Q: What does LAK on r²SCAN+rVV10 geometries give for Cl-substituted 2H-WS2 (P63/mmc, 6.25% of the S sublattice, 2.3×10²¹ dopants/cm³) (bulk layered material, ordered neutral dopants, lattice constants fixed at pristine r2SCAN+rVV10 values, SOC neglected) (remark: not checked against measurements; dopant states pin the Fermi level, so the carrier count is an estimate)?
A: The shift on doping of the fourth-lowest level into which the conduction band edge splits (majority spin) is 0.123 eV and the spectral weight of the fourth-lowest level into which the conduction band edge splits (majority spin) is 10 %.

Task: estimate the LAK on r²SCAN geometries result for N-doped Si3Ge (P-4m2, 1.5×10²¹ cm⁻³, 12.5% of Ge sites substituted) (ordered alloy, periodic array of neutral dopants, at the undoped r2SCAN lattice, site symmetry m, no spin-orbit coupling) (remark: not checked against measurements; another form is close in energy, and other methods may prefer it).
Answer: shift on doping of the fourth-lowest level into which the conduction band edge splits (majority spin) 0.724 eV and spectral weight of the fourth-lowest level into which the conduction band edge splits (majority spin) 19 %

Q: What does TASK on r²SCAN geometries give for 3.0×10²¹ cm⁻³ Bi-doped SiC (polytype 4H, P63mc, C-site dopant fraction 6.25%) (ordered neutral h-site dopants, 4 Si neighbors, undoped-host lattice (r2SCAN), site sym. 3m, w/o SOC) (remark: not checked against measurements; another form is close in energy, and other methods may prefer it; the conduction band edge is ill-defined)?
A: The shift on doping of the fourth-lowest level into which the conduction band edge splits (minority spin) is 0.477 eV and the spectral weight of the fourth-lowest level into which the conduction band edge splits (minority spin) is 26 %.